{"formula": "MgInAlSe2S2", "sg": "No. 5", "xc": "PET-OMAD-S (machine-learned potential)", "heat of formation [eV/atom]": -0.91}
{"formula": "LaLuH4", "sg": "P4/mmm", "case": "1 + 1 superlattice", "xc": "PBEsol+SOC", "remark": "doubtful: it includes the strain energy of another functional's geometry", "heat of formation [eV/atom]": -0.69}
{"formula": "VPd7", "sg": "I4/mmm", "xc": "HSE06", "heat of formation [eV/atom]": -0.23}
{"formula": "indium gallium aluminum arsenide (In3Ga3AlAs7)", "sg": "No. 160", "xc": "r²SCAN", "heat of formation [eV/atom]": -0.42}
{"formula": "PtN2O2", "sg": "No. 166", "xc": "LDA", "remark": "doubtful: it relaxed to a cell whose proportions differ from the given one's by over 8%", "heat of formation [eV/atom]": -0.46}
{"formula": "Pb3Se2Te", "sg": "No. 164", "xc": "r²SCAN", "heat of formation [eV/atom]": -0.62}
{"formula": "LiAlC2O6", "sg": "No. 148", "xc": "PBEsol", "heat of formation [eV/atom]": -2.04}
{"formula": "Ba3HfSn2O9", "sg": "P-3m1", "xc": "PBEsol", "heat of formation [eV/atom]": -2.70}
{"formula": "Sb2SSe2", "sg": "No. 12", "xc": "MACE-MPA-0+D3(BJ) (machine-learned potential)", "remark": "doubtful: it relaxed to a cell whose proportions differ from the given one's by over 8%", "heat of formation [eV/atom]": -0.29}
{"formula": "Sc2CuGa", "sg": "P4/mmm", "xc": "r2SCAN+rVV10", "remark": "doubtful: it includes the strain energy of another functional's geometry", "heat of formation [eV/atom]": -0.49}
{"formula": "lanthanum indium sulfide (LaInS2)", "sg": "No. 51", "xc": "r²SCAN", "heat of formation [eV/atom]": -1.27}
{"formula": "intermetallic TiMnRhSn", "sg": "No. 216", "xc": "PBEsol", "heat of formation [eV/atom]": -0.48}
{"formula": "GeSn3Te3Se", "sg": "Amm2", "xc": "PET-OMAD-S (machine-learned potential)", "heat of formation [eV/atom]": -0.26}
{"formula": "intermetallic Re2CoSn3", "sg": "No. 65", "xc": "r²SCAN", "heat of formation [eV/atom]": 0.31}
{"formula": "tin oxide (Sn2O)", "sg": "No. 164", "xc": "LDA", "heat of formation [eV/atom]": -0.66}
{"formula": "intermetallic Sc2RuAg2", "sg": "No. 139", "xc": "PBEsol", "heat of formation [eV/atom]": -0.44}
{"formula": "intermetallic HfZrRuZn", "sg": "No. 139", "xc": "PET-MAD-S 1.6 (machine-learned potential)", "heat of formation [eV/atom]": -0.46}
{"formula": "mercury gallium lead chloride (HgGa2PbCl4)", "sg": "No. 12", "xc": "r²SCAN", "heat of formation [eV/atom]": -0.86}
{"formula": "RbK2Cu3P2", "sg": "R-3m", "xc": "OFR2", "heat of formation [eV/atom]": -0.37}
{"formula": "Ga5As2Sb3", "sg": "R3m", "xc": "r2SCAN-L", "heat of formation [eV/atom]": -0.27}
{"formula": "ordered Ge0.8Si0.2", "sg": "No. 139", "xc": "LDA", "heat of formation [eV/atom]": 0.36}
{"formula": "BeInAlSe4", "sg": "I-4", "xc": "WC", "remark": "doubtful: it includes the strain energy of another functional's geometry", "heat of formation [eV/atom]": -0.70}
{"formula": "LaAgSb", "sg": "P63/mmc", "xc": "PBEsol", "heat of formation [eV/atom]": -0.77}
{"formula": "strontium scandium niobium oxide (Sr2ScNbO6)", "sg": "No. 12", "xc": "r²SCAN", "heat of formation [eV/atom]": -3.47}